Simulation summary

We ran binary-encounter-Bethe (BEB) theory on G0W0 levels//ωB97X-D3(BJ) on gaseous SnI (name: tin monoiodide) (remark: this method missed its lab check) and found that its maximum total ionisation cross section by electron impact is 11.2 Å².

When gaseous Y(vinyl)3 (name: trivinylyttrium) is calculated with binary-encounter-Bethe (BEB) theory on G0W0 levels//ωB97X-D3(BJ) (remark: not checked against measurements), the maximum total ionisation cross section by electron impact is 21.3 Å² and the electron energy E_max at peak ionization cross section is 68 eV.

When gaseous Cu(OH)(dmap) (name: (1-dimethylamino-2-propoxo)(hydroxo)copper) is calculated with binary-encounter-Bethe (BEB) theory on G0W0 levels//ωB97X-D3(BJ) (remark: not checked against measurements), the maximum total ionisation cross section by electron impact is 22.5 Å² and the electron energy E_max at peak ionization cross section is 92 eV.

We ran binary-encounter-Bethe (BEB) theory on G0W0 levels//ωB97X-D3(BJ) on gaseous ReO3 (name: rhenium trioxide) (remark: not checked against measurements) and found that its maximum total ionisation cross section by electron impact is 8.90 Å² and its electron energy E_max at peak ionization cross section is 93 eV.